First-principles data

- H/Si(111) at 1 ML on top Si sites with 7.8 H atoms per nm² swapped for F, one impact of a neutral 50 eV Ar atom, 0° incidence, line of flight 1.72 Å from F located 1.6 Å above the top and 1.72 Å from Si located at the top, surface temperature 0 K: RPBE on r²SCAN geometries (remark: not checked against measurements; the slab is thin for this impact; one trajectory, not a mean) ΔE$_{final}$ of the relaxed Ar-holding slab and everything that left it, at rest, relative to the untouched slab plus free Ar 15.68 eV
- restructured amorphous Si$_{3}$N$_{4}$ with fluorine and NH, one impact of a neutral 35 eV Ar atom, incident along the surface normal, aim point 0.1 Å from the topmost Si, trajectory 0.69 Å from F (0.6 Å above the top) and 0.10 Å from Si (0.8 Å below the top), T = 0 K: DFT (r2SCAN) (remark: not checked against measurements; a longer run might end differently; one trajectory, not a mean; a learned potential made the glass) total-energy difference, final state (relaxed slab, departed species at rest) minus initial state (undisturbed slab, free projectile) 2.76 eV
- fluorinated (-111) surface of monoclinic HfO$_{2}$ with 18.3 fluorine atoms per square nanometer, one impact of a neutral 50 eV Kr atom, incident along the surface normal, on a trajectory passing 1.14 Å from the F atom 1.0 Å above the top and 1.30 Å from the Hf atom 0.5 Å below the top, substrate at 0 K: PBEsol on r²SCAN geometries (remark: not checked against measurements; a longer run might end differently; one trajectory, not a mean; too near zero to tell its sign) total-energy difference, final state (relaxed slab, departed species at rest) minus initial state (undisturbed slab, free projectile) 0.39 eV